{"formula": "CuAu-I GaAlAs₂", "xc": "DFT-LDA", "energy relative to the R3m structure [meV/atom]": 1.43}
{"formula": "AlTe", "sg": "P63/mmc", "xc": "RPA@r²SCAN", "energy relative to the R3m structure [meV/atom]": 266.3}
{"formula": "2H-WTe₂", "xc": "OFR2", "remark": "doubtful: it includes the strain energy of another functional's geometry", "energy relative to the R3m structure [meV/atom]": -3.92}
{"formula": "AlSe", "sg": "P6₃/mmc", "xc": "r²SCAN-L", "remark": "doubtful: it includes the strain energy of another functional's geometry", "energy relative to the R3m structure [meV/atom]": 439.1}